Relaxed structures from a DFT study of a Ga vacancy near the interface of SiO2 on the polar faces of GaN

They can include metastable forms and reference structures, such as a clean host or a free molecule. Learned potentials proposed many of the starting structures, and made any amorphous part.

A periodic cell (Ga78H6N75O73Si33, charge -3), relaxed in r2SCAN:
265
Lattice="11.4786 0 0 -0.4415 11.4701 0 0.483 -0.349 25.1699" pbc="T T T"
N 2.068 8.81 0.286
N 8.484 7.213 0.51
N 4.631 11.303 0.545
N 9.385 4.208 0.714
N 3.222 5.766 0.739
N 0.118 6.505 0.728
N 5.497 7.949 0.713
N 1.887 0.471 0.833
N 6.244 4.872 0.769
N 7.707 10.383 0.849
N 10.315 1.216 0.944
N 7.229 1.947 0.934
N 1.009 3.49 0.876
N 10.682 9.608 0.865
N 4.081 2.748 1.003
Ga 1.921 7.162 1.212
Ga 10.254 7.767 1.235
Ga 3.75 0.842 1.327
Ga 8.001 5.464 1.251
Ga 7.132 8.581 1.328
Ga 1.082 10.072 1.281
Ga 6.697 0.109 1.38
Ga 2.767 4.041 1.445
Ga 11.127 4.775 1.353
Ga 5.011 6.269 1.37
Ga 0.584 1.709 1.501
Ga 8.98 2.463 1.453
Ga 5.87 3.174 1.516
Ga 9.426 10.91 1.504
N 1.905 7.075 3.245
N 3.684 0.911 3.35
N 11.153 4.745 3.333
N 8.065 5.513 3.27
N 5 6.262 3.34
N 10.261 7.793 3.257
N 7.212 8.555 3.307
N 1.031 10.085 3.279
N 6.764 0.144 3.374
N 0.595 1.693 3.437
N 8.963 2.464 3.419
N 2.769 4.006 3.395
N 9.417 10.867 3.444
N 5.874 3.201 3.454
N 4.119 9.335 3.554
Ga 1.932 0.379 3.946
Ga 3.224 5.812 3.93
Ga 0.144 6.552 3.875
Ga 8.514 7.284 3.924
Ga 5.416 8.076 3.908
Ga 2.384 8.842 3.915
Ga 10.758 9.561 3.921
Ga 10.297 1.187 4.016
Ga 7.195 1.91 4.002
Ga 4.084 2.69 3.983
Ga 1.007 3.494 3.987
Ga 9.382 4.268 3.957
Ga 6.316 5.01 3.967
Ga 7.628 10.33 3.968
Ga 4.55 11.082 3.955
N 1.901 0.394 5.933
N 1.004 3.476 5.941
N 9.382 4.259 5.931
N 6.318 5.004 5.943
N 3.237 5.781 5.908
N 0.137 6.531 5.885
N 8.523 7.285 5.918
N 2.323 8.833 5.948
N 10.75 9.572 5.908
N 10.295 1.177 5.987
N 7.191 1.931 5.964
N 4.084 2.713 5.965
N 5.466 8.034 5.958
N 7.643 10.334 5.953
N 4.564 11.14 5.99
Ga 3.66 0.912 6.55
Ga 0.605 1.683 6.55
Ga 8.95 2.466 6.529
Ga 5.867 3.223 6.543
Ga 2.763 4.015 6.536
Ga 11.157 4.75 6.516
Ga 1.912 7.051 6.503
Ga 10.285 7.801 6.519
Ga 4.123 9.321 6.48
Ga 9.42 10.83 6.532
Ga 6.768 0.144 6.571
Ga 8.061 5.522 6.581
Ga 4.997 6.278 6.566
Ga 7.203 8.553 6.571
Ga 1.018 10.091 6.566
N 3.647 0.915 8.527
N 0.614 1.678 8.534
N 8.934 2.46 8.478
N 5.857 3.231 8.516
N 2.732 4.018 8.5
N 11.149 4.725 8.482
N 1.937 7.041 8.452
N 10.274 7.804 8.501
N 4.139 9.318 8.548
N 9.445 10.82 8.508
N 6.786 0.146 8.552
N 8.044 5.513 8.572
N 4.999 6.267 8.556
N 7.219 8.563 8.563
N 1.02 10.102 8.569
Ga 10.277 1.178 9.012
Ga 0.17 6.529 8.997
Ga 7.176 1.953 9.129
Ga 4.06 2.736 9.056
Ga 9.384 4.224 9.123
Ga 2.35 8.802 9.112
Ga 4.556 11.13 9.091
Ga 1.916 0.401 9.207
Ga 0.991 3.474 9.158
Ga 6.275 4.987 9.232
Ga 3.226 5.777 9.174
Ga 8.525 7.288 9.194
Ga 5.468 8.033 9.176
Ga 10.755 9.551 9.193
Ga 7.687 10.346 9.169
N 10.248 1.187 10.908
N 0.23 6.526 10.874
N 3.998 2.767 10.953
N 7.138 1.959 11.094
N 9.368 4.203 11.076
N 3.236 5.77 11.111
N 2.378 8.802 11.084
N 7.752 10.371 11.132
N 4.545 11.155 11.102
N 0.919 3.446 11.201
N 8.522 7.27 11.196
N 5.497 8.051 11.235
N 10.8 9.491 11.249
N 1.938 0.41 11.298
N 6.226 4.959 11.267
Ga 4.137 9.342 11.439
Ga 0.463 1.598 11.649
Ga 11.115 4.845 11.598
Ga 6.802 0.158 11.694
Ga 3.757 1.045 11.717
Ga 8.932 2.415 11.674
Ga 5.732 3.123 11.718
Ga 10.36 7.611 11.651
Ga 9.548 10.906 11.689
Ga 2.732 4.006 11.79
Ga 8.029 5.447 11.766
Ga 1.904 7.008 11.778
Ga 7.277 8.621 11.884
Ga 1.103 10.033 11.903
Ga 4.924 6.275 11.954
O 10.662 6.004 13.08
O 10.914 0.26 13.219
O 4.887 2.036 13.211
H 2.727 3.936 13.317
H 1.696 6.941 13.29
O 6.639 -0.157 13.444
O 8.942 1.99 13.445
O 8.194 5.283 13.562
O 7.402 8.943 13.689
O 1.458 9.748 13.658
O 4.796 6.365 13.794
Si 9.614 5.561 14.245
Si 9.805 0.906 14.266
Si 7.052 10.357 14.407
Si 4.958 2.408 14.807
O 8.453 11.135 14.804
O 6.06 3.618 14.88
O 3.166 8.076 14.931
Si 2.369 9.485 14.941
O 10.124 4.243 15.01
O 3.517 10.647 14.969
Si 3.927 6.661 15.121
O 3.507 2.902 15.328
O 2.805 5.478 15.322
O 9.614 6.824 15.266
O 10.581 1.662 15.474
O 0.975 3.487 15.695
O 6.067 10.216 15.705
O 5.418 1.186 15.754
Si 2.49 4.01 15.928
Si 10.886 3.183 15.952
O 7.362 5.827 16.021
Si 4.714 11.065 15.989
Si 6.779 4.299 16.165
O 1.502 9.55 16.29
Si 8.51 6.932 16.43
O 4.778 6.76 16.541
O 7.907 3.283 16.708
O 8.163 8.506 16.653
O 10.468 9.861 16.84
O 5.625 4.421 17.303
O 10.349 3.315 17.494
O 2.642 4.091 17.51
Si 0.464 9.588 17.502
Si 8.992 9.643 17.485
O 4.215 10.771 17.494
O 8.073 10.963 17.675
O 9.113 6.447 17.849
Si 5.265 5.911 17.861
Si 8.812 3.184 18.062
O 0.498 8.166 18.294
O 0.877 10.816 18.49
O 6.602 6.416 18.672
O 8.545 1.801 18.831
Si 2.736 4.843 18.922
O 4.062 5.788 18.922
Si 4.843 -0.204 19.035
Si 7.978 0.295 19.001
O 9.346 9.187 18.999
O 6.388 0.26 19.136
O 8.354 4.355 19.091
O 1.444 5.787 19.149
Si 8.139 5.969 19.064
O 3.955 1.141 19.234
Si 0.978 7.283 19.582
Si 1.172 -0.151 20.042
O 2.871 3.631 19.953
O 3.991 10.03 20.012
O 2.277 8.01 20.191
O 1.649 1.375 20.294
Si 3.133 2.074 20.298
O 8.117 11.049 20.333
O 8.597 6.641 20.436
Si 9.417 10.093 20.358
O 10.656 11.126 20.421
O 11.209 7.092 20.605
Si 2.843 9.331 20.962
O 1.62 10.394 20.994
Si 9.775 7.347 21.32
O 9.523 8.944 21.46
O 4.029 2.173 21.615
O 5.324 0.004 22.379
O 3.172 8.886 22.468
Si 4.856 1.463 22.822
O 9.635 6.725 22.808
O 0.972 7.676 23.322
O 5.78 8.963 23.408
O 6.082 2.256 23.526
O 4.877 4.433 23.539
O 11.063 4.611 23.55
O 9.793 2.25 23.616
O 8.359 4.411 23.64
O 2.321 5.117 23.571
O 6.978 6.59 23.618
O 7.791 -0.258 23.744
O 1.101 1.244 23.756
O 4.318 6.909 23.803
O 8.406 8.649 23.823
Si 2.147 8.704 23.778
O 1.589 10.265 23.768
O 9.913 10.682 23.834
O 3.648 1.126 23.912
Ga 0.742 5.96 23.935
Ga 5.567 10.681 23.886
Ga 6.586 4.027 23.994
Si 8.512 7.058 23.954
Ga 10.847 0.912 24.145
Si 9.793 3.786 24.061
Si 3.782 5.419 24.116
Si 2.3 0.307 24.247
Si 5.739 7.604 24.188
Si 8.437 10.186 24.245
H 1.509 3.082 25.022
H 11.108 9.382 25.019
H 7.664 1.544 25.079
H 4.623 2.407 25.156

A periodic cell (Ga78H6N75O73Si33, charge -3), relaxed in r2SCAN:
265
Lattice="11.4786 0 0 -0.4415 11.4701 0 0.483 -0.349 25.1699" pbc="T T T"
N 8.52 7.26 0.531
N 9.445 4.143 0.68
N 3.266 5.721 0.733
N 0.209 6.501 0.687
Si 4.218 9.331 0.669
N 1.973 0.333 0.811
N 1.08 3.413 0.836
N 6.28 4.923 0.754
N 7.763 10.345 0.848
N 10.391 1.114 0.871
N 7.24 1.889 0.887
N 4.161 2.637 0.936
N 10.838 9.532 0.851
N 5.382 8.139 1.119
Ga 8.067 5.441 1.234
Ga 11.2 4.731 1.333
Ga 5.035 6.295 1.333
Ga 10.315 7.713 1.276
N 2.643 8.839 1.251
N 4.598 10.921 1.299
Ga 0.66 1.623 1.446
Ga 9.044 2.388 1.413
Ga 2.852 3.967 1.415
Ga 1.995 7.056 1.371
Ga 7.193 8.547 1.365
Ga 1.179 9.999 1.436
Ga 6.802 0.082 1.451
Ga 3.753 0.817 1.452
Ga 5.929 3.199 1.48
Ga 9.518 10.823 1.487
N 11.205 4.703 3.308
N 8.128 5.481 3.255
N 5.039 6.194 3.335
N 10.33 7.754 3.278
N 7.318 8.533 3.34
N 6.888 0.143 3.415
N 3.679 0.929 3.418
N 0.64 1.657 3.39
N 9.028 2.421 3.374
N 5.932 3.168 3.423
N 2.828 3.959 3.366
N 1.926 6.955 3.352
N 1.031 10.088 3.389
N 9.478 10.825 3.422
Ga 5.528 7.987 3.844
Ga 2.389 8.778 3.812
Ga 4.624 11.11 3.818
Ga 9.438 4.223 3.945
N 4.187 9.291 3.948
Ga 1.947 0.371 4.032
Ga 10.352 1.149 4.013
Ga 7.268 1.91 4.03
Ga 4.146 2.689 4.024
Ga 1.061 3.452 3.975
Ga 6.375 4.974 3.972
Ga 3.286 5.743 3.981
Ga 0.17 6.487 3.95
Ga 8.586 7.24 3.961
Ga 10.784 9.524 3.998
Ga 7.708 10.302 4.023
N 1.05 3.451 5.934
N 9.43 4.227 5.92
N 6.375 4.975 5.944
N 3.29 5.752 5.936
N 0.168 6.497 5.927
N 8.58 7.251 5.939
N 2.314 8.796 5.943
N 1.934 0.385 5.984
N 10.342 1.155 5.982
N 7.25 1.925 5.977
N 4.138 2.71 5.984
N 5.559 7.969 5.959
Ga 4.17 9.307 5.951
N 10.772 9.549 5.956
N 7.696 10.314 5.982
N 4.624 11.176 5.97
Ga 11.195 4.719 6.54
Ga 1.96 7.029 6.523
Ga 6.81 0.13 6.584
Ga 3.714 0.896 6.561
Ga 0.639 1.671 6.59
Ga 9.004 2.446 6.558
Ga 5.923 3.208 6.574
Ga 2.806 3.996 6.562
Ga 8.112 5.492 6.603
Ga 5.054 6.252 6.592
Ga 10.326 7.775 6.571
Ga 7.255 8.527 6.602
Ga 1.061 10.063 6.592
Ga 9.46 10.819 6.584
N 3.684 0.917 8.525
N 8.985 2.45 8.506
N 5.902 3.22 8.537
N 2.772 4.018 8.511
N 11.178 4.716 8.498
N 1.972 7.019 8.464
N 10.316 7.793 8.534
N 9.479 10.823 8.545
N 6.839 0.146 8.554
N 0.645 1.678 8.572
N 8.089 5.497 8.594
N 5.047 6.241 8.566
N 7.278 8.551 8.576
N 1.047 10.094 8.58
Ga 0.209 6.518 9.03
N 4.189 9.306 8.961
Ga 10.311 1.169 9.073
Ga 4.097 2.732 9.067
Ga 2.357 8.779 9.136
Ga 4.608 11.154 9.1
Ga 1.965 0.384 9.207
Ga 7.222 1.943 9.157
Ga 1.035 3.49 9.167
Ga 9.423 4.214 9.169
Ga 3.273 5.779 9.198
Ga 8.568 7.277 9.23
Ga 5.544 7.99 9.207
Ga 10.785 9.548 9.23
Ga 7.716 10.336 9.203
Ga 6.316 4.975 9.267
N 0.254 6.527 10.906
N 10.298 1.187 10.982
N 4.021 2.781 10.954
N 7.179 1.965 11.113
N 9.399 4.202 11.127
N 3.276 5.79 11.129
N 2.346 8.787 11.115
N 4.577 11.212 11.111
N 0.964 3.494 11.194
N 8.551 7.275 11.223
Ga 4.162 9.34 11.161
N 10.807 9.497 11.249
N 7.765 10.374 11.156
N 1.97 0.414 11.307
N 6.252 4.965 11.299
N 5.554 8.02 11.263
Ga 0.547 1.658 11.545
Ga 11.138 4.867 11.639
Ga 6.812 0.161 11.715
Ga 3.793 1.055 11.721
Ga 8.961 2.41 11.734
Ga 5.762 3.132 11.721
Ga 10.387 7.625 11.676
Ga 2.781 4.034 11.8
Ga 8.051 5.46 11.797
Ga 1.934 7.019 11.818
Ga 9.552 10.888 11.76
Ga 7.283 8.624 11.92
Ga 1.109 10.027 11.907
Ga 4.951 6.307 12.003
O 10.661 6.055 13.116
O 4.9 2.123 13.21
H 2.739 3.961 13.328
H 1.731 6.867 13.325
O 10.758 0.07 13.353
O 6.619 -0.14 13.462
O 8.91 1.961 13.494
O 8.185 5.346 13.603
O 7.41 8.971 13.726
O 1.336 9.701 13.67
O 4.737 6.414 13.848
Si 9.725 0.856 14.343
Si 9.613 5.6 14.277
Si 6.983 10.36 14.447
Si 4.95 2.499 14.794
O 6.019 3.73 14.894
Si 2.301 9.537 14.92
O 3.43 10.725 14.853
O 10.128 4.246 14.974
O 3.097 8.13 15.022
O 8.309 11.177 14.973
Si 3.868 6.715 15.171
O 9.606 6.823 15.347
O 3.5 2.948 15.358
O 2.759 5.516 15.394
O 10.538 1.66 15.512
O 5.441 1.246 15.673
O 0.957 3.477 15.694
O 5.923 10.197 15.691
Si 10.862 3.189 15.939
Si 4.624 11.148 15.873
Si 2.456 4.03 15.958
O 7.285 5.928 16.057
Si 6.724 4.396 16.187
O 1.448 9.708 16.276
Si 8.456 7.003 16.456
O 4.711 6.812 16.605
O 8.09 8.579 16.616
O 7.878 3.395 16.701
O 10.349 10.003 16.702
O 5.577 4.475 17.34
Si 0.308 9.633 17.383
Si 8.893 9.771 17.385
O 4.03 11.007 17.365
O 10.326 3.394 17.479
O 2.57 4.076 17.553
O 7.937 11.055 17.612
Si 5.183 5.951 17.915
O 9.003 6.567 17.914
Si 8.791 3.281 18.044
O 0.236 8.118 17.997
O 0.676 10.751 18.513
O 8.53 1.886 18.793
O 6.504 6.445 18.767
Si 4.731 0.034 18.876
Si 7.867 0.423 18.909
Si 2.608 4.892 18.932
O 9.299 9.352 18.906
O 6.275 0.482 18.977
O 3.95 5.813 18.954
O 8.324 4.422 19.101
O 1.3 5.847 19.087
Si 8.059 6.028 19.121
O 3.852 1.349 19.228
Si 0.779 7.368 19.336
O 2.095 8.224 19.715
O 3.907 10.205 19.775
Si 1.012 -0.122 20.024
O 2.689 3.728 20.039
O 1.454 1.424 20.161
Si 2.911 2.147 20.298
Si 9.256 10.202 20.292
O 7.948 11.147 20.254
O 8.547 6.648 20.515
O 11.097 7.345 20.471
O 10.523 11.182 20.499
Si 2.741 9.423 20.57
O 1.569 10.478 20.955
Si 9.702 7.496 21.3
O 9.233 9.049 21.387
O 3.611 2.071 21.738
O 3.297 8.755 21.915
O 5.514 0.23 21.956
Si 4.759 1.47 22.712
O 9.763 7.079 22.855
O 1.089 7.471 23.026
Si 2.49 8.245 23.247
Ga 5.469 10.573 23.292
O 4.956 4.981 23.44
O 10.504 2.251 23.515
O 5.694 2.473 23.504
O 10.773 4.834 23.51
O 1.274 0.517 23.559
O 8.293 3.544 23.649
O 7.406 6.039 23.56
O 2.25 4.809 23.671
O 3.925 0.536 23.846
O 7.917 8.564 23.826
O 9.729 10.56 23.754
O 7.12 11.066 23.791
Ga 6.638 4.348 23.897
Ga 0.737 5.862 23.865
Si 8.524 7.053 23.942
Si 9.846 3.623 24.012
O 3.43 7.128 23.954
O 2.081 9.666 23.984
Ga 11.02 0.664 24.086
Si 3.638 5.506 24.114
Si 2.518 -0.192 24.232
O 4.77 9.247 24.197
Si 8.291 10.071 24.254
H 7.677 1.569 25.032
H 1.606 3.091 24.981
H 11.314 9.256 25
H 4.78 2.318 25.081

A periodic cell (Ga78H6N75O73Si33, charge -3), relaxed in r2SCAN:
265
Lattice="11.4786 0 0 -0.4415 11.4701 0 0.483 -0.349 25.1699" pbc="T T T"
N 2.067 8.82 0.291
N 8.485 7.224 0.519
N 4.636 11.316 0.551
N 9.388 4.218 0.722
N 3.225 5.777 0.747
N 0.119 6.514 0.737
N 5.498 7.963 0.722
N 1.891 0.482 0.841
N 6.247 4.884 0.774
N 7.234 1.958 0.94
N 1.014 3.501 0.884
N 10.685 9.619 0.873
N 7.711 10.395 0.856
N 10.32 1.226 0.952
N 4.086 2.759 1.01
Ga 1.923 7.172 1.217
Ga 10.256 7.778 1.242
Ga 3.755 0.853 1.333
Ga 8.004 5.474 1.258
Ga 7.135 8.593 1.335
Ga 1.086 10.084 1.289
Ga 6.701 0.121 1.385
Ga 11.13 4.784 1.361
Ga 5.016 6.281 1.375
Ga 0.588 1.721 1.508
Ga 8.985 2.473 1.46
Ga 5.876 3.185 1.522
Ga 2.772 4.052 1.451
Ga 9.43 10.921 1.512
N 1.912 7.088 3.249
N 11.16 4.756 3.342
N 8.073 5.524 3.277
N 5.009 6.274 3.346
N 10.267 7.806 3.264
N 7.22 8.567 3.314
N 1.038 10.098 3.287
N 6.773 0.157 3.38
N 3.691 0.922 3.357
N 0.602 1.705 3.445
N 8.972 2.475 3.426
N 2.776 4.019 3.402
N 5.884 3.213 3.459
N 9.425 10.88 3.452
N 4.128 9.347 3.558
Ga 3.233 5.826 3.932
Ga 0.151 6.565 3.879
Ga 8.522 7.295 3.93
Ga 5.425 8.088 3.913
Ga 2.393 8.854 3.918
Ga 10.765 9.573 3.929
Ga 1.94 0.392 3.952
Ga 10.305 1.199 4.025
Ga 7.205 1.922 4.01
Ga 4.095 2.703 3.985
Ga 1.015 3.506 3.995
Ga 9.389 4.278 3.965
Ga 6.325 5.022 3.973
Ga 7.637 10.342 3.975
Ga 4.56 11.094 3.96
N 1.912 0.408 5.941
N 9.391 4.268 5.94
N 6.33 5.017 5.95
N 3.249 5.799 5.909
N 0.148 6.547 5.888
N 8.533 7.296 5.924
N 10.759 9.587 5.915
N 10.308 1.19 5.997
N 7.206 1.943 5.973
N 4.1 2.726 5.967
N 1.016 3.489 5.952
N 5.478 8.048 5.962
N 2.334 8.847 5.951
N 7.656 10.347 5.96
N 4.577 11.152 5.994
Ga 3.675 0.926 6.547
Ga 8.964 2.476 6.545
Ga 5.883 3.236 6.549
Ga 2.782 4.03 6.53
Ga 11.165 4.768 6.516
Ga 1.923 7.065 6.507
Ga 10.295 7.815 6.524
Ga 4.135 9.334 6.484
Ga 9.431 10.845 6.544
Ga 6.781 0.157 6.578
Ga 0.615 1.695 6.559
Ga 8.073 5.534 6.591
Ga 5.011 6.293 6.569
Ga 7.215 8.565 6.578
Ga 1.03 10.102 6.567
N 3.667 0.932 8.523
N 8.954 2.465 8.499
N 5.878 3.243 8.523
N 2.76 4.039 8.491
N 11.156 4.748 8.481
N 1.949 7.056 8.457
N 10.285 7.819 8.504
N 4.153 9.33 8.55
N 9.457 10.838 8.521
N 6.802 0.159 8.556
N 0.628 1.695 8.556
N 8.061 5.523 8.584
N 5.018 6.283 8.559
N 7.233 8.575 8.569
N 1.034 10.113 8.568
Ga 10.291 1.185 9.045
Ga 0.18 6.549 9.004
Ga 7.192 1.961 9.145
Ga 4.08 2.752 9.056
Ga 1.016 3.515 9.125
Ga 9.399 4.232 9.138
Ga 2.366 8.816 9.118
Ga 4.572 11.143 9.091
Ga 1.944 0.406 9.191
Ga 6.29 5.001 9.24
Ga 3.245 5.797 9.173
Ga 8.538 7.3 9.203
Ga 5.482 8.048 9.185
Ga 10.767 9.566 9.199
Ga 7.699 10.357 9.182
N 0.239 6.546 10.884
N 10.294 1.19 10.964
N 4.02 2.783 10.951
N 7.159 1.963 11.111
N 9.388 4.201 11.092
N 3.257 5.796 11.107
N 2.392 8.822 11.091
N 7.76 10.38 11.138
N 4.556 11.172 11.09
N 0.96 3.508 11.156
N 8.534 7.28 11.206
N 5.508 8.066 11.245
N 10.812 9.501 11.228
N 1.964 0.425 11.303
N 6.24 4.973 11.276
Ga 4.152 9.363 11.449
Ga 0.545 1.679 11.501
Ga 11.129 4.867 11.605
Ga 6.812 0.161 11.712
Ga 3.785 1.062 11.727
Ga 8.955 2.413 11.716
Ga 5.753 3.134 11.721
Ga 10.371 7.635 11.65
Ga 9.549 10.891 11.737
Ga 2.766 4.037 11.782
Ga 8.046 5.455 11.773
Ga 1.919 7.027 11.783
Ga 7.287 8.634 11.9
Ga 1.098 10.044 11.904
Ga 4.937 6.294 11.967
O 10.679 5.987 13.101
O 4.882 2.02 13.207
O 10.734 0.015 13.342
H 2.734 3.945 13.307
H 1.717 6.929 13.292
O 6.117 11.231 13.436
O 8.896 1.923 13.466
O 8.201 5.271 13.565
O 7.417 8.936 13.709
O 1.413 9.698 13.652
O 4.769 6.375 13.806
Si 9.712 0.822 14.325
Si 9.621 5.537 14.256
Si 6.973 10.317 14.445
Si 4.94 2.38 14.809
O 6.043 3.59 14.885
O 10.11 4.203 15.009
O 3.127 8.063 14.973
Si 2.308 9.462 14.951
O 3.425 10.652 14.985
O 8.275 11.169 14.96
Si 3.896 6.647 15.137
O 3.487 2.878 15.32
O 2.782 5.451 15.325
O 9.607 6.79 15.288
O 10.551 1.615 15.475
O 5.392 1.148 15.746
O 0.954 3.444 15.698
O 5.945 10.124 15.7
Si 10.862 3.133 15.95
Si 2.467 3.98 15.93
O 7.342 5.796 16.026
Si 4.638 11.037 15.996
Si 6.759 4.269 16.174
O 1.425 9.529 16.288
Si 8.488 6.901 16.438
O 4.75 6.728 16.558
O 7.884 3.25 16.716
O 8.122 8.471 16.655
O 10.403 9.863 16.864
O 5.602 4.389 17.308
O 10.326 3.271 17.494
O 2.625 4.058 17.511
Si 0.405 9.588 17.513
Si 8.926 9.619 17.497
O 4.152 10.771 17.509
O 7.981 10.916 17.703
Si 5.239 5.876 17.874
O 9.086 6.422 17.861
Si 8.79 3.147 18.069
O 0.45 8.172 18.316
O 0.834 10.82 18.49
O 6.577 6.376 18.687
O 8.515 1.765 18.84
Si 2.697 4.82 18.921
O 4.036 5.746 18.936
Si 4.786 -0.2 19.046
Si 7.92 0.271 19.024
O 9.283 9.157 19.009
O 8.34 4.323 19.098
O 1.41 5.779 19.117
Si 8.118 5.936 19.076
O 6.329 0.266 19.162
O 3.898 1.145 19.237
Si 0.949 7.268 19.58
O 2.791 3.615 19.966
O 3.931 10.037 20.024
Si 1.12 -0.175 20.05
O 2.261 7.974 20.19
O 1.613 1.339 20.342
Si 3.085 2.065 20.317
O 8.579 6.607 20.449
Si 9.366 10.071 20.362
O 8.059 11.019 20.354
O 10.596 11.116 20.407
O 11.191 7.066 20.615
Si 2.795 9.308 20.961
O 1.538 10.33 20.992
Si 9.756 7.327 21.324
O 9.5 8.924 21.463
O 4.008 2.177 21.617
O 5.318 0.016 22.384
O 3.149 8.878 22.466
Si 4.849 1.476 22.822
O 9.626 6.721 22.819
O 0.951 7.691 23.341
O 5.775 8.976 23.415
O 6.078 2.27 23.52
O 4.874 4.444 23.545
O 9.792 2.256 23.626
O 8.359 4.416 23.649
O 11.065 4.616 23.557
O 2.32 5.135 23.578
O 6.975 6.6 23.629
O 7.793 -0.248 23.75
O 1.103 1.257 23.767
O 4.319 6.921 23.812
Si 2.135 8.713 23.785
O 8.405 8.658 23.833
O 1.594 10.279 23.774
O 9.915 10.69 23.84
O 3.649 1.141 23.921
Ga 0.736 5.97 23.943
Ga 5.568 10.696 23.889
Ga 6.584 4.038 23.997
Si 8.509 7.067 23.965
Si 9.793 3.793 24.069
Si 3.781 5.432 24.122
Ga 10.849 0.92 24.151
Si 5.737 7.618 24.196
Si 2.302 0.32 24.256
Si 8.439 10.196 24.252
H 1.511 3.093 25.03
H 11.11 9.392 25.027
H 7.672 1.555 25.084
H 4.627 2.418 25.163
